With r²SCAN+rVV10, we obtain for the reaction N-H* + MoOCl4 → N-MoCl4(OH)* on α-cristobalite SiO2(101) with 4.9 NH2 per nm² (1.63 nm² cell) (remark: other bonds change too; the saddle may be that of another motion; the slab has a lower form; the surface is metastable, as it has a lower form) a Bader net atomic charge of the reacting Mo at the saddle point of 2.45 e and a Bader net atomic charge of the reacting O at the saddle point of -1.00 e.
Calculations on the reaction RuCp2 → C10H9Ru* + H* (by C-H scission, with the H going to the surface's O; RuCp2 = bis(cyclopentadienyl)ruthenium) on Mo(110) surface covered by half a monolayer of oxygen on triply coordinated sites in a (2×1) pattern (in-plane cell area 1.12 nm²) with r²SCAN+rVV10 yield a Bader net atomic charge of the reacting Mo at the saddle point of 0.34 e, a Bader net atomic charge of the reacting O at the saddle point of -1.12 e, a Bader net atomic charge of the reacting C at the saddle point of -0.37 e and a Bader net atomic charge of the reacting H at the saddle point of 0.18 e.
With r²SCAN+rVV10, we obtain for the reaction MoO2(acac)* + H2 → MoHO2* + Hacac on Cu2O(100) with 5.6 bridging OH per nm² (a model of copper's native oxide), carrying the product of O-H* + MoO2(acac)2 → O-MoO2(acac)* + Hacac (in-plane cell area 1.43 nm²) (remark: the precursor's own reaction is doubtful) a Bader net atomic charge of the reacting Mo at the saddle point of 2.57 e.
Calculations on the reaction MoCl5 → MoCl4* + Cl* at a full inhibitor layer of aniline (bound by aniline → C6H6N* + H*; 3.6 per nm²) on bare CoSi2(111) with the surface stacking sequence Si/Co/Si (in-plane cell area 1.10 nm²) with r²SCAN+rVV10 (remark: an unconfirmed saddle) yield a Bader net atomic charge of the reacting Mo at the saddle point of 1.50 e and a Bader net atomic charge of the reacting Cl at the saddle point of -0.56 e.
With r²SCAN+rVV10, we obtain for the reaction MoO2Cl2 → MoOCl2* + O* at a full inhibitor layer of butylphosphonic acid (bound by BuPO3H2 → PC4H10O3* + ½ H2; 5.4 per nm²) on clean Co(0001) surface (in-plane cell area 1.47 nm²) (remark: an unconfirmed saddle; the inhibitors move aside, over an unknown barrier) a Bader net atomic charge of the reacting Mo at the saddle point of 1.97 e and a Bader net atomic charge of the reacting O at the saddle point of -1.09 e.
With r²SCAN+rVV10, we obtain for the reaction Mo(NtBu)2(NMe2)* + H2 → MoH(NtBu)(NHtBu)(NMe2)* on a-HfO2 (6.7 OH/nm²) after the reaction O-H* + Mo(NtBu)2(NMe2)2 → O-Mo(NtBu)2(NMe2)* + HNMe2 (in-plane cell area 2.39 nm²) (remark: one patch of a glass that a learned potential made; other bonds change too; the reference surface relaxed to a lower form) a Bader net atomic charge of the reacting Mo at the saddle point of 2.29 e and a Bader net atomic charge of the reacting N at the saddle point of -1.18 e.
With r²SCAN+rVV10, we obtain for the reaction MoO2Br* + H2 → MoHOBr(OH)* on NH2/NH3-terminated AlN(0001) (75%/25% of top-layer Al sites) after N-H* + MoO2Br2 → N-MoO2Br* + HBr (in-plane cell area 1.00 nm²) (remark: the polar slab has an unscreened field; the precursor's own reaction is doubtful; the reference surface relaxed to a lower form) a Bader net atomic charge of the reacting Mo at the saddle point of 2.35 e and a Bader net atomic charge of the reacting O at the saddle point of -1.05 e.
Calculations on the reaction MoO2Br* + H2 → MoHOBr(OH)* on disordered RuO2 layer on Ru(0001), with 3.8 OH per nm² (a model of ruthenium's native oxide), carrying the product of O-H* + MoO2Br2 → O-MoO2Br* + HBr (1.57 nm² cell) with r²SCAN+rVV10 (remark: one patch of a glass that a learned potential made) yield a Bader net atomic charge of the reacting Mo at the saddle point of 2.49 e and a Bader net atomic charge of the reacting O at the saddle point of -1.03 e.
Calculations on the reaction Hf(NMe2)4 → C8H23HfN4* + H* (by C-H scission, on the surface's metal atoms; Hf(NMe2)4 = tetrakis(dimethylamido)hafnium) on bare β-Mo2N(001) (in-plane cell area 1.44 nm²) with r²SCAN+rVV10 (remark: r2SCAN+rVV10's magnetism here may be an artefact; the slab has a lower form) yield a Bader net atomic charge of the reacting Mo at the saddle point of 1.03 e, a Bader net atomic charge of the reacting C at the saddle point of 0.16 e and a Bader net atomic charge of the reacting H at the saddle point of -0.18 e.
With r²SCAN+rVV10, we obtain for the reaction MoF6 → MoF5* + F* at a full inhibitor layer of butanal (bound by butanal → C4H7O* + ½ H2; 4.0 per nm²), less one molecule per cell, on clean W(110) surface (in-plane cell area 1.48 nm²) a Bader net atomic charge of the reacting Mo at the saddle point of 2.54 e and a Bader net atomic charge of the reacting F at the saddle point of -0.71 e.
With r²SCAN+rVV10, we obtain for the reaction MoO2(acac)* + H2 → MoHO(OH)(acac)* on O-MoO2(acac)*-modified a-Ta2O5 (4.7 OH per square nanometre), the chemisorbed product of O-H* + MoO2(acac)2 → O-MoO2(acac)* + Hacac (in-plane cell area 1.27 nm²) (remark: one patch of a glass that a learned potential made; the precursor's own reaction is doubtful; the reference surface relaxed to a lower form; the slab has a lower form) a Bader net atomic charge of the reacting Mo at the saddle point of 2.75 e and a Bader net atomic charge of the reacting O at the saddle point of -0.95 e.
Calculations on the reaction MoH2(C5H5)* + H2 → MoH3* + CpH on amorphous Al2O3 with 7.2 OH per nm², carrying the product of O-H* + MoCp2H2 → O-MoH2(C5H5)* + CpH (in-plane cell area 1.11 nm²) with r²SCAN+rVV10 (remark: one patch of a glass that a learned potential made; the slab has a lower form) yield a Bader net atomic charge of the reacting Mo at the saddle point of 1.79 e.
Calculations on the reaction MoOCl4 → MoCl4* + O* on clean NiAl(110) surface (in-plane cell area 0.92 nm²) with r²SCAN+rVV10 yield a Bader net atomic charge of the reacting Mo at the saddle point of 1.47 e and a Bader net atomic charge of the reacting O at the saddle point of -1.56 e.